Calculated properties

1. InAlP2 (P-4m2), Ba on In's site: HSE06 (remark: a charge may not be stable; not checked against measurements) trap level Et − Ev (+1/0) 0.58 eV, trap depth Ec − Et (+1/0) 1.69 eV, trap level Et − Ev (0/−1) 0.65 eV, trap depth Ec − Et (0/−1) 1.61 eV
2. beta-Ga2O3 (C2/m, #12), Ge_Ga–Be_Ga complex, ground-state configuration in each charge state: r2SCAN (remark: not checked against measurements) trap level Et − Ev (+1/0) 0.06 eV, pressure coefficient of the (+1/0) transition level relative to the valence band maximum -2 meV/GPa, linear pressure coefficient of E_CBM − ε(+1/0) 47 meV/GPa
3. HfZrO4 (Pc, #7), Y_Zr–Sc_Hf complex, ordered alloy, ground-state structure in each charge state: HSE06 (remark: the pair may not be bound; not checked against measurements) trap level Et − Ev (0/−2) 1.07 eV, pressure coefficient of the (0/-2) transition level relative to the valence band maximum -9 meV/GPa, linear pressure coefficient of E_CBM − ε(0/-2) 20 meV/GPa
4. ferroelectric LiNbO3 (R3c), Pd on Nb's site: HSE06 (remark: less sure for a partly filled d or f shell; the host's gap is unsure) trap level Et − Ev (+4/0) 1.37 eV, trap depth Ec − Et (+4/0) 3.76 eV, trap level Et − Ev (0/−1) 1.41 eV, trap depth Ec − Et (0/−1) 3.72 eV, trap level Et − Ev (−3/−4) 4.52 eV, trap depth Ec − Et (−3/−4) 0.61 eV
5. cubic Sc2O3, V_O–Mg_Sc complex, ground-state configuration in each charge state: r2SCAN (remark: not checked against measurements) trap level Et − Ev (0/−1) 3.91 eV, pressure coefficient of the (0/-1) transition level relative to the valence band maximum 5 meV/GPa, linear pressure coefficient of E_CBM − ε(0/-1) 3 meV/GPa
6. cubic SrTiO3, point defect Nb_Sr: HSE06 (remark: less sure for a partly filled d or f shell; the host's gap is unsure) trap level Et − Ev (+3/+2) 2.76 eV, trap depth Ec − Et (+3/+2) 0.57 eV, trap level Et − Ev (+2/+1) 3.31 eV, trap depth Ec − Et (+2/+1) 0.02 eV
7. interstitial Ti solute atom in organically modified silicate glass (SiCOH) with two methyl groups to every three Si, mean of per-cell minimum-energy sites: HSE06 on r2SCAN geometries (remark: not checked against measurements; the glass is a bond-switching model) trap level Et − Ev (+2/+1) 3.43 eV, trap level Et − Ev (+1/0) 4.70 eV
8. an extra Ni atom in amorphous Nb2O5, mean over cells' lowest sites: PBEsol on r2SCAN geometries (remark: not checked against measurements; a learned potential made the glass; charge or spin leaves the guest in some cells; an electronic state is unsure; this method may prefer other sites) trap level Et − Ev (+2/0) 2.24 eV
9. an extra Ni atom in amorphous MgSiO3, mean over cells' lowest sites: r2SCAN (remark: not checked against measurements; a learned potential made the glass) trap level Et − Ev (+2/+1) 1.70 eV, trap level Et − Ev (+1/−1) 3.29 eV
10. cubic Y2O3 (Ia-3, #206), O_i–Si_Y complex, ground-state configuration in each charge state: r2SCAN (remark: the pair may not be bound; not checked against measurements) trap level Et − Ev (−1/−3) 4.47 eV, pressure coefficient of the (-1/-3) transition level relative to the valence band maximum 20 meV/GPa, linear pressure coefficient of E_CBM − ε(-1/-3) 7 meV/GPa
11. an adatom of Pd on free-standing monolayer GaS: HSE06 (remark: such values missed their lab check) trap level Et − Ev (+1/0) 0.65 eV, trap depth Ec − Et (+1/0) 2.59 eV, (+1/0) transition level referenced to vacuum -6.13 eV
12. InAl3As4 (P-43m, #215), point defect Ge_As, alloy with ordered site occupancies: HSE06 (remark: not converged with the cell's size; a charge may not be stable; not checked against measurements) trap level Et − Ev (+1/0) 0.01 eV, trap depth Ec − Et (+1/0) 2.14 eV
13. InAl7N8 (Cm, #8), point defect Au_In, alloy with ordered site occupancies: HSE06 (remark: spin-orbit coupling matters here, and is left out; less sure for a partly filled d or f shell; the host's gap may be too narrow) trap level Et − Ev (+1/0) 1.23 eV, trap depth Ec − Et (+1/0) 3.31 eV, trap level Et − Ev (0/−1) 2.01 eV, trap depth Ec − Et (0/−1) 2.53 eV, trap level Et − Ev (−1/−2) 2.68 eV, trap depth Ec − Et (−1/−2) 1.86 eV
14. zinc-blende BP (F-43m), Ir on B's site: G₀W₀@r2SCAN + r2SCAN relaxation energies (remark: spin-orbit coupling matters here, and is left out; less sure for a partly filled d or f shell; not converged with the cell's size; not checked against measurements) trap level Et − Ev (+2/+1) 0.30 eV, trap level Et − Ev (+1/0) 1.03 eV
15. B-Nb2O5, point defect Au_Nb: HSE06 (remark: spin-orbit coupling matters here, and is left out; less sure for a partly filled d or f shell; the host's gap is unsure) trap level Et − Ev (0/−2) 1.91 eV, trap depth Ec − Et (0/−2) 2.18 eV, trap level Et − Ev (−2/−3) 2.93 eV, trap depth Ec − Et (−2/−3) 1.15 eV, trap level Et − Ev (−3/−4) 3.18 eV, trap depth Ec − Et (−3/−4) 0.91 eV
16. rutile (TiO2), point defect Ni_Ti, N↑ − N↓ equivalent to 0 μB at q = 0 and 1 μB at q = -1: r2SCAN (remark: the same atoms are lower as another defect; the spin is unsure; depends on the cell's size; the host itself traps this carrier about as well; this method missed its lab check) trap level Et − Ev (0/−1) 0.30 eV, trap depth Ec − Et (0/−1) 1.91 eV
17. rhombohedral Bi2Te3 (R-3m, #166), point defect Zn_Bi: DD-RSH-CAM + a hydrogenic model with r2SCAN's band mass (remark: spin-orbit coupling matters here, and is left out; this method missed its lab check) trap level Et − Ev (0/−1) 0.00 eV, trap depth Ec − Et (0/−1) 0.70 eV
18. MgZnSe2 (P-4m2), P on Zn's site, an ordered alloy: DD-RSH-CAM (remark: a charge may not be stable) trap level Et − Ev (+3/+2) 0.88 eV, trap depth Ec − Et (+3/+2) 2.87 eV, trap level Et − Ev (+2/+1) 1.05 eV, trap depth Ec − Et (+2/+1) 2.71 eV
19. 4H-SiC (P63mc), Mg on Si's site next to Mg on Si's site, in its lowest form at each charge: r2SCAN (remark: the spin is unsure; not checked against measurements) trap level Et − Ev (+1/0) 0.11 eV, pressure coefficient of the (+1/0) transition level relative to the valence band maximum -1 meV/GPa, linear pressure coefficient of E_CBM − ε(+1/0) 3 meV/GPa
20. extra Y atom in porous organosilicate dielectric (SiCOH) with 2 CH3 : 3 Si, mean of per-cell minimum-energy sites: r2SCAN+rVV10 on r2SCAN geometries (remark: not checked against measurements; the glass is a bond-switching model) trap level Et − Ev (+2/+1) 1.14 eV, trap level Et − Ev (+1/0) 4.82 eV
21. orthorhombic Ta3N5, point defect Pd_Ta, 4c Wyckoff site, 6 N neighbors, mean distance 2.08 Å: G₀W₀@r2SCAN + r2SCAN relaxation energies (remark: a lower state may be missing; less sure for a partly filled d or f shell; a charge may not be stable; an unsure finite-size correction; not converged with the cell's size; not checked against measurements) trap level Et − Ev (−3/−5) 2.18 eV
22. zinc-blende ZnSe, point defect Bi_Se: G₀W₀@r2SCAN + r2SCAN relaxation energies (remark: spin-orbit coupling matters here, and is left out; the host's gap may be too narrow; not converged with the cell's size; not checked against measurements) trap level Et − Ev (0/−1) 1.44 eV
23. InAl3P4 (P-43m), Mo on Al's site, an ordered alloy: DD-RSH-CAM (remark: less sure for a partly filled d or f shell) trap level Et − Ev (+1/0) 1.24 eV, trap depth Ec − Et (+1/0) 1.31 eV, trap level Et − Ev (0/−1) 2.01 eV, trap depth Ec − Et (0/−1) 0.54 eV
24. Ca_W in free-standing monolayer 2H-WSe2: HSE06 (remark: a charge is only barely stable; such values missed their lab check) trap level Et − Ev (+1/0) 0.04 eV, trap depth Ec − Et (+1/0) 2.04 eV, (+1/0) transition level referenced to vacuum -5.44 eV
25. diamond cubic Si (Fd-3m), Ag on Si's site next to interstitial H, in its lowest form at each charge: r2SCAN (remark: the spin is unsure) trap level Et − Ev (+1/0) 0.07 eV, pressure coefficient of the (+1/0) transition level relative to the valence band maximum 28 meV/GPa, linear pressure coefficient of E_CBM − ε(+1/0) -45 meV/GPa
26. quartz-type GeO2, point defect B_Ge, spin state with total moment 2 μB for defect charge +1 and 1 μB for defect charge 0, metastable form of the defect at charge 0: DD-r2SCAN (remark: the same atoms are lower as another defect) trap level Et − Ev (+1/0) 1.64 eV, trap depth Ec − Et (+1/0) 6.18 eV
27. C on S's site in free-standing monolayer MoS2 (2H) under 4% biaxial tension: rev-vdW-DF2 (remark: such values missed their lab check) trap level Et − Ev (0/−1) 1.12 eV, trap depth Ec − Et (0/−1) -0.22 eV, (0/-1) transition level referenced to vacuum -4.82 eV
28. wurtzite AlN (P63mc), Ca on Al's site next to Ge on Al's site, in its lowest form at each charge: HSE06 (remark: not checked against measurements) trap level Et − Ev (+1/0) 0.68 eV, pressure coefficient of the (+1/0) transition level relative to the valence band maximum 1 meV/GPa, linear pressure coefficient of E_CBM − ε(+1/0) 42 meV/GPa
29. Al7BN8 (Cm), interstitial Ar, an ordered alloy: HSE06 (remark: the carriers may be the host's own; a lower state may be missing; a charge may not be stable; the host's gap may be too narrow; this method missed its lab check) trap level Et − Ev (0/−1) 3.83 eV, trap depth Ec − Et (0/−1) 1.22 eV, trap level Et − Ev (−1/−2) 3.98 eV, trap depth Ec − Et (−1/−2) 1.06 eV
30. Ga interstitial in a-Y2O3, mean of per-cell minimum-energy sites: r2SCAN (remark: not checked against measurements; a learned potential made the glass) trap level Et − Ev (+1/0) 3.60 eV
31. alpha-Al2O3 (R-3c), C on O's site next to a vacancy of O, net spin 1 μB at charge -1 and 0 μB at charge -2, in a metastable form at charge -1: HISS (remark: this method missed its lab check) trap level Et − Ev (−1/−2) 5.57 eV, trap depth Ec − Et (−1/−2) 3.88 eV
32. GaAlSb2 (P-4m2, #115), point defect Pt_Ga, alloy with ordered site occupancies: HSE06 (remark: spin-orbit coupling matters here, and is left out; less sure for a partly filled d or f shell; a charge may not be stable) trap level Et − Ev (−1/−2) 0.91 eV, trap depth Ec − Et (−1/−2) 0.19 eV